Simulation summary

1. wurtzite AlN (space group P63mc), N on Al's site, charge +2, C3v symmetry: PBEsol at r2SCAN's lattice ⟨d(N–N)⟩ over 4 N neighbors of the defect N 1.548 angstrom
2. Si2H6 adsorbed on α-cristobalite SiO2(101) with 2.4 OSiMe3 and 2.4 OH per nm², coverage 0.61 per nm², intact: RPBE-D3//r2SCAN+rVV10 (remark: not checked against measurements; one of several forms of this termination) adsorbate binding energy Eb (more negative = stronger binding) -0.32 eV
3. a-In–Ga–Zn–O with cation ratio In:Ga:Zn = 5:1:6, In atom (neighbours O at 2.10, 2.12, 2.13, 2.19 and 2.21 Å; nearest metal Zn at 2.97 Å; 4.06 Å from the defect) at an O vacancy (charge +1; the missing O was bonded to 1 In, 1 Ga and 2 Zn; nearest metals Ga at 1.9 Å, In at 2.0 Å, Zn at 2.0 Å, Zn at 2.8 Å and Zn at 2.9 Å): r²SCAN (remark: not checked against measurements; a learned potential made the glass; it may ionize in a larger cell; this method's Ga and In couplings were 30 to 70% too small in two measured radicals; the isotropic part lacks core polarization; this form is never the stable one in HSE06) isotropic hyperfine interaction with the indium-115 nucleus 100 MHz, A_min(¹¹⁵In) (hyperfine principal value of smallest magnitude) 98.0 MHz, ¹¹⁵In hyperfine coupling tensor principal component (intermediate in magnitude) 98.0 MHz, principal hyperfine parameter Aii of ¹¹⁵In (largest in magnitude) 103 MHz
4. clean Ru(0001), reaction HfCl4 → HfCl3* + Cl* at a full inhibitor layer of ethanethiol (bound by EtSH → C2H5S* + ½ H2; 6.3 per nm²), 1.57 nm² of surface per supercell: rev-vdW-DF2//r2SCAN+rVV10 (remark: not checked against measurements; a higher saddle may lie on the way; from a constrained structure, not a true saddle; the inhibitors move aside, over an unknown barrier) transition-state level, with the zero of energy at the separated reactants 2.84 eV, activation energy from the adsorbed state 3.11 eV, ΔETS, inhibited minus uninhibited surface, each at its best site 5.16 eV
5. SiMe3Cl adsorbed on fluorinated monoclinic HfO2(001), with 7.6 bridging F per nm², adsorbed without dissociation, 0.95/nm²: r2SCAN+rVV10 (remark: one of several forms of this termination; the surface is metastable, as it has a lower form; at best metastable, as a reacted form is lower in r2SCAN+rVV10) adsorption-induced deformation energy of the surface 0.15 eV, ΔE_def of the adsorbate 0.05 eV, adsorbate-slab interaction energy, excluding deformation energies -1.03 eV, E_ads,nl (nonlocal dispersion part of the adsorption energy) -0.39 eV
6. gaseous WF4(NHMe2), name: (dimethylamine)tetrafluorotungsten: ωB97M-V//ωB97X-D3(BJ) (remark: not checked against measurements) AIE 7.23 eV
7. the reaction AlH3Cl* → AlH3* + Cl* on Al/Co-terminated CoAl(110): rev-vdW-DF2 (remark: this method puts whole depositions too far uphill) ΔE_rxn (species adsorbed separately) -0.18 eV
8. BHF2 on the (110) surface of molybdenum: r2SCAN+rVV10//rev-vdW-DF2 (remark: the same calculation in rev-vdW-DF2 missed its lab check on binding energies) harmonic-oscillator adsorption free energy at 10 Pa, 200 °C -0.19 eV, harmonic-oscillator adsorption free energy at 10 Pa, 300 °C 0.06 eV, harmonic-oscillator adsorption free energy at 10 Pa, 400 °C 0.31 eV